Calculated properties

compound & case & method & remark & average bond length of Zr [Å] \\
\hline
monoclinic (P21/c) Hf0.5Zr0.5O2 with Zn on 3.12% of the cation sites and compensating vacancies on 1.56% of the O sites & clamped to the polar phase's (111) plane at -2% biaxial strain, in its own lowest orientation, one quasi-random Zr16Hf15ZnO63 cell & r2SCAN+rVV10 & the monoclinic phase is strongly distorted & 2.123 \\